The band of the Si-Cl stretch of Cl bonded to Si (one mode per cell) at the reacting site after the step SnCl4(g) → SnCl3* + Cl* (at two bonded surface atoms (bare Si and bare Si)) on H/Si(110) (H-capped everywhere but the reacting site) (computational cell 1.3 nm² in area) was studied in DFT-PBEsol (remark: not checked against measurements; the product may have lower forms; rough, from few k-points), where its infrared intensity (per cell, summed over both in-plane directions) equals 40 km/mol.
Within rev-vdW-DF2, the band of the umbrella of CH3 bonded to Si (one mode per cell) at the reacting site before the step Cl* + SiMe3* → SiMe3Cl (earlier: SiMe3Cl dissociates at its bond to Cl) on clean Ru(0001) (computational cell 1.0 nm² in area) (remark: not checked against measurements) is found to have an infrared intensity (per cell, field normal to the surface) of 0.8 km/mol.
The band of the Hf-O stretch of OH bonded to Hf (mixed with the bend of OH bonded to Hf; the 3rd highest in wavenumber of 3 such; 2 modes per cell) at the reacting site before the step Hf-O-H* + InMe3 → Hf-O-InMe2* + CH4 (earlier: HfCl4 binds at O-H and loses Cl as HCl, then H2O replaces the grafted group's Cl with OH, releasing HCl (three times)) on Q³ α-cristobalite SiO$_2$(101) surface (4.9 SiOH nm⁻²) (computational cell 1.6 nm² in area) was studied in rev-vdW-DF2 (remark: not checked against measurements), where its infrared intensity (per cell, field normal to the surface) equals 6.2 km/mol.
The band of the symmetric Pt-O stretch of O bonded to three Pt (one mode per cell) at the reacting site after the step MoO2Cl2 → MoOCl2* + O* on clean Pt(111) (computational cell 1.1 nm² in area) was studied in rev-vdW-DF2 (remark: not checked against measurements; the product may have lower forms), where its infrared intensity (per cell, field normal to the surface) equals 1.3 km/mol.
Within r2SCAN+rVV10, the band of the symmetric Mo-C stretch of C bonded to three Mo, O and Ru (mixed with the skeletal bend at C bonded to three Mo, O and Ru; symmetric Ru-C stretch of C bonded to three Mo, O and Ru; the higher in wavenumber of 2 such; one mode per cell) at the reacting site after the step Ru(dmbd)(CO)3 → Ru(dmbd)(CO)2* + CO* (dmbd = 2,3-dimethylbutadiene) on clean Mo(110) (computational cell 1.1 nm² in area) (remark: not checked against measurements; the product may have lower forms) is found to have an infrared intensity (per cell, field normal to the surface) of 15 km/mol.
The band of the Ir-F stretch of F bonded to Ir (one mode per cell) at the reacting site after the step MoF6 → MoF5* + F* on bare Ir(111) (1.0 nm² cell) was studied in r2SCAN+rVV10 (remark: not checked against measurements; the product may have lower forms), where its infrared intensity (per cell, field normal to the surface) equals 8.3 km/mol.
The band of the umbrella of CH3 bonded to C (2 modes per cell) at the reacting site after the step Ru(dmbd)(CO)3 → Ru(dmbd)(CO)2* + CO (dmbd = 2,3-dimethylbutadiene) on hydroxylated (0001) surface of α-Al$_2$O$_3$ at a bridging OH coverage of 15.3 nm⁻² (computational cell 1.4 nm² in area) was studied in r2SCAN+rVV10 (remark: not checked against measurements; the product may have lower forms), where its infrared intensity (per cell, field normal to the surface) equals 4.7 km/mol.
Within DFT-PBEsol, the band of the Ge-H stretch of GeH bonded to three Si (one mode per cell) at the reacting site after the step O-H* + HfCl4 → O-HfCl3* + HCl on Si$_{0.5}$Ge$_{0.5}$(100) surface with OH on the dimer Si and H on the dimer Ge, in a zigzag pattern along each row (computational cell 1.2 nm² in area) (remark: not checked against measurements; one random arrangement of the alloy; the product may have lower forms) is found to have an infrared intensity (per cell, field normal to the surface) of 11 km/mol.
Within DFT-PBEsol, the band of the symmetric N-H stretch of NH2 bonded to Al and Hf (one mode per cell) at the reacting site before the step N-H* + N-Hf(NH2)3* → (N)2Hf(NH2)2* + NH3 (earlier: HfCl4 binds at N-H and loses Cl as HCl, then NH3 replaces the grafted group's Cl with NH2, releasing HCl (three times)) on (10$\bar{1}$0) face of AlN whose topmost Al atoms each carry one NH$_2$ and whose topmost N atoms each carry one H (computational cell 0.9 nm² in area) (remark: not checked against measurements; another conformer than in r2SCAN+rVV10; rough, from few k-points) is found to have an infrared intensity (per cell, summed over both in-plane directions) of 3.9 km/mol.
Within r2SCAN+rVV10, the band of the O-H stretch of weakly hydrogen-bonded OH bonded to Ga and In (one mode per cell) at the reacting site before the step O-H* + O-Si(SiCl3)Cl2* → (O)2Si(SiCl3)Cl* + HCl (earlier: Si2Cl6 binds at O-H and loses Cl as HCl; SiCl3 = trichlorosilyl) on amorphous InGaZnO$_4$ surface with 6.9 OH groups per nm² (computational cell 1.2 nm² in area) (remark: not checked against measurements; one small patch, and a learned potential made the glass) is found to have an infrared intensity (per cell, field normal to the surface) of 53 km/mol.
The band of the O-H stretch of hydrogen-bonded OH bonded to two Hf (the higher in wavenumber of 2 such; one mode per cell) at the reacting site after the step O-H* + SiCl4 → O-SiCl3* + HCl on ($\bar{1}$11) facet of monoclinic HfO$_2$ hydroxylated to 2.3 terminal and 2.3 bridging OH sites per nm² (computational cell 1.3 nm² in area) was studied in DFT-PBEsol (remark: not checked against measurements; the product may have lower forms; rough, from few k-points), where its infrared intensity (per cell, summed over both in-plane directions) equals 1600 km/mol.
The band of the C-H stretch of CH3 bonded to N (the lower in wavenumber of 2 such; one mode per cell) at the reacting site after the step SiMe3(NMe2) → SiMe3* + NMe2* on clean Al(111) (computational cell 1.1 nm² in area) was studied in DFT-PBEsol (remark: not checked against measurements; the product may have lower forms), where its infrared intensity (per cell, field normal to the surface) equals 27 km/mol.
Within r2SCAN+rVV10, the band of the bend of NH bonded to two Si (mixed with the antisymmetric Si-N stretch of NH bonded to two Si; 2 modes per cell) at the reacting site after the step O-H* + HfCl4 → O-HfCl3* + HCl on OH/NH-terminated β-Si$_3$N$_4$(0001) (6.0 OH nm⁻², 6.0 NH nm⁻²) (computational cell 1.5 nm² in area) (remark: not checked against measurements; the product may have lower forms) is found to have an infrared intensity (per cell, field normal to the surface) of 24 km/mol.
The band of the symmetric C-H stretch of CH3 bonded to N (one mode per cell) at the reacting site after the step O-H* + Hf(NMe2)4 → O-Hf(NMe2)3* + HNMe2 on hydroxylated MgO(111) with 13.1 bridging OH groups per nm² (computational cell 0.9 nm² in area) was studied in DFT-PBEsol (remark: not checked against measurements; the product may have lower forms; rough, from few k-points), where its infrared intensity (per cell, summed over both in-plane directions) equals 26 km/mol.
Within rev-vdW-DF2, the band of the antisymmetric deformation of SiH3 bonded to Ge (2 modes per cell) at the reacting site after the step SiH4(g) → SiH3* + H* (at the two atoms of one dimer (bare Ge and bare Ge)) on otherwise Cl-covered Ge(001)-2×1 (2.6 nm² cell) (remark: not checked against measurements; the product may have lower forms) is found to have an infrared intensity (per cell, field normal to the surface) of 2.7 km/mol.
The band of the La-O stretch of O bonded to La and Mo (mixed with the antisymmetric La-O stretch of O bonded to three La and Mo; the lower in wavenumber of 2 such; 2 modes per cell) at the reacting site after the step MoO2Cl2 → MoO2Cl* + Cl* on bare h-La$_2$O$_3$(0001) (computational cell 1.2 nm² in area) was studied in rev-vdW-DF2 (remark: not checked against measurements; the product may have lower forms), where its infrared intensity (per cell, field normal to the surface) equals 4.7 km/mol.